Simulation summary

| Crystal | Symmetry | System | Method | Vibrational energy ħω of N in the fixed host (lowest of three modes) [meV] | Vibrational energy ħω of N in the fixed host (middle of three modes) [meV] | Vibrational energy ħω of N in the fixed host (highest of three modes) [meV] |
|---|---|---|---|---|---|---|
| copper dialuminide | I4/mcm | point defect N_{i}, energetically preferred site, N with 4 neighboring Al | DFT (r2SCAN) | 68 | 68 | 74 |
| NiSi | Pnma | interstitial N, most stable site, N next to 2 Si and 3 Ni | DFT (r2SCAN) | 64 | 67 | 92 |